DFT results

## Ba2AuSi2 in C2/m
r²SCAN results
average interband dielectric loss factor ε″ over the 800–2500 nm band: 18

## La3Rh2PtSn3 in P-62m
r²SCAN results
average interband dielectric loss factor ε″ over the 800–2500 nm band: 16

## ScZrIr in Pnma
r²SCAN results
average interband dielectric loss factor ε″ over the 800–2500 nm band: 26

## YZr2B6 in P6/mmm
r²SCAN results
average interband dielectric loss factor ε″ over the 800–2500 nm band: 8.3

## Ti2WGe6 in C222
r²SCAN results
average interband dielectric loss factor ε″ over the 800–2500 nm band: 30

## Ta2NiPd6 in P42/mnm
r²SCAN results
average interband dielectric loss factor ε″ over the 800–2500 nm band: 39

## La3Ir2B2N3 in I4/mmm
r²SCAN results
average interband dielectric loss factor ε″ over the 800–2500 nm band: 6.0

## Sc8P4Se3 in C2/m
r²SCAN results
average interband dielectric loss factor ε″ over the 800–2500 nm band: 17

## TiRuRhSb in I-4m2
r²SCAN results
average interband dielectric loss factor ε″ over the 800–2500 nm band: 27

## Hf2SnP in P6_3/mmc
r²SCAN results
average interband dielectric loss factor ε″ over the 800–2500 nm band: 27

## Sr2Mg3ZnGe4 in P-4m2
r²SCAN results
average interband dielectric loss factor ε″ over the 800–2500 nm band: 7.8

## Ta5Se2 in I4/mmm
r2SCAN+rVV10 results
average interband dielectric loss factor ε″ over the 800–2500 nm band: 27

## CuSi in Pnma
r²SCAN results
average interband dielectric loss factor ε″ over the 800–2500 nm band: 29

## SrIr2Al9 in P6/mmm
r²SCAN results
average interband dielectric loss factor ε″ over the 800–2500 nm band: 12

## Ca2CuGa7 in P-4m2
r²SCAN results
average interband dielectric loss factor ε″ over the 800–2500 nm band: 27

## BaMgTl in P4/nmm
r²SCAN results
average interband dielectric loss factor ε″ over the 800–2500 nm band: 20

## Y3Ru2 in P6_3/m
r²SCAN results
average interband dielectric loss factor ε″ over the 800–2500 nm band: 41

## TiMo3As4 in Pm
r²SCAN results
average interband dielectric loss factor ε″ over the 800–2500 nm band: 33

## Sc4SbTe4 in C2/m
r2SCAN+rVV10 results
average interband dielectric loss factor ε″ over the 800–2500 nm band: 4.2

## AgTeSe3 in C2/m
r2SCAN+rVV10 results
average interband dielectric loss factor ε″ over the 800–2500 nm band: 3.8

## La3Ga3Al2 in Cmcm
r²SCAN results
average interband dielectric loss factor ε″ over the 800–2500 nm band: 33

## Sc2ZrAuN in P4/mmm
r²SCAN results
average interband dielectric loss factor ε″ over the 800–2500 nm band: 19

## Sc2RuZn in P4/mmm
r²SCAN results
average interband dielectric loss factor ε″ over the 800–2500 nm band: 14

## Sc3Rh3Ga8 in Immm
r²SCAN results
average interband dielectric loss factor ε″ over the 800–2500 nm band: 38

## MgAu8Ge2 in C2/m
r²SCAN results
average interband dielectric loss factor ε″ over the 800–2500 nm band: 68

## Mg2AgAu4Zn in P4/mmm
r²SCAN results
average interband dielectric loss factor ε″ over the 800–2500 nm band: 34

## ScRh6SiAs3 in P-6m2
r²SCAN results
average interband dielectric loss factor ε″ over the 800–2500 nm band: 28

## MgPd3Ga in Cmcm
r²SCAN results
average interband dielectric loss factor ε″ over the 800–2500 nm band: 23

## Nb14MoGa in P4/mmm
r²SCAN results
average interband dielectric loss factor ε″ over the 800–2500 nm band: 58

## Zr9Ni2P4 in P4/mbm
r²SCAN results
average interband dielectric loss factor ε″ over the 800–2500 nm band: 37

## TiRu6Ga5 in Cmmm
r²SCAN results
average interband dielectric loss factor ε″ over the 800–2500 nm band: 22

## IrCuGa3 in C2/m
r²SCAN results
average interband dielectric loss factor ε″ over the 800–2500 nm band: 28